DFT results

## hexagonal Cr5N6 (space group P63/mcm)
DFT-r2SCAN results
shear modulus G: 186 GPa
Young's modulus (Y): 449 GPa

## BaCa2Al2Si2 (space group Immm)
DFT-r2SCAN results
shear modulus G: 37 GPa
Young's modulus (Y): 88 GPa

## trigonal Sc9Al3O2 (space group P-3m1)
r²SCAN+rVV10 results
shear modulus G: 59 GPa
Young's modulus (Y): 145 GPa

## MgHf3O (space group Cmcm)
DFT-r2SCAN results
shear modulus G: 79 GPa
Young's modulus (Y): 194 GPa

## rhombohedral ScNbN2 (space group R-3m)
DFT-r2SCAN results
shear modulus G: 164 GPa
Young's modulus (Y): 409 GPa

## rhombohedral V3MoO6 (space group R-3)
r²SCAN+U results
shear modulus G: 71 GPa
Young's modulus (Y): 190 GPa

## tetragonal YFeSi (space group P4/nmm)
DFT-r2SCAN results
shear modulus G: 59 GPa
Young's modulus (Y): 146 GPa

## costibite CoSbS
r²SCAN+rVV10 results
shear modulus G: 88 GPa
Young's modulus (Y): 213 GPa

## monoclinic GeSeS (space group P21/c)
DFT-r2SCAN results
shear modulus G: 7 GPa
Young's modulus (Y): 16 GPa

## rhombohedral Lu2Zn17 (space group R-3m)
DFT-r2SCAN results
shear modulus G: 62 GPa
Young's modulus (Y): 153 GPa

## clinopyroxene MnGeO3
r²SCAN+U results
shear modulus G: 51 GPa
Young's modulus (Y): 133 GPa

## SrCu2Zn3 (space group Cmcm)
DFT-r2SCAN results
shear modulus G: 30 GPa
Young's modulus (Y): 78 GPa

## tetragonal Sr7Cu8TiO16 (space group I4/mmm)
r²SCAN+U results
shear modulus G: 66 GPa
Young's modulus (Y): 170 GPa

## tetragonal FeCo4Al3 (space group P4/mmm)
DFT-r2SCAN results
shear modulus G: 127 GPa
Young's modulus (Y): 313 GPa

## ZrCu (space group P21/m)
r²SCAN+rVV10 results
shear modulus G: 38 GPa
Young's modulus (Y): 103 GPa
expt.: ZrCu (amorphous): shear modulus 28.7 GPa (ultrasonic velocity), Young's modulus 83.5 GPa

## ZnTiN2 (space group I-42d)
DFT-r2SCAN results
shear modulus G: 63 GPa
Young's modulus (Y): 169 GPa

## cubic UNi4Pt (space group F-43m)
DFT-r2SCAN results
shear modulus G: 80 GPa
Young's modulus (Y): 212 GPa

## cubic MgCu5 (space group F-43m)
DFT-r2SCAN results
shear modulus G: 46 GPa
Young's modulus (Y): 123 GPa

## CuCd3AlTe5 (space group C2221)
r²SCAN+rVV10 results
shear modulus G: 17 GPa
Young's modulus (Y): 46 GPa

## orthorhombic SnSiO4 (space group Cmcm)
DFT-r2SCAN results
shear modulus G: 73 GPa
Young's modulus (Y): 181 GPa

## tetragonal Fe2Pd5 (space group I4/mmm)
DFT-r2SCAN results
shear modulus G: 64 GPa
Young's modulus (Y): 172 GPa

## monoclinic Ag2In2Te3S (space group C2)
r²SCAN+rVV10 results
shear modulus G: 14 GPa
Young's modulus (Y): 37 GPa

## hexagonal Sr2Au3In6 (space group P-62m)
DFT-r2SCAN results
shear modulus G: 22 GPa
Young's modulus (Y): 59 GPa

## tetragonal ZrAl2Ge (space group I4/mmm)
DFT-PBEsol results
shear modulus G: 70 GPa
Young's modulus (Y): 174 GPa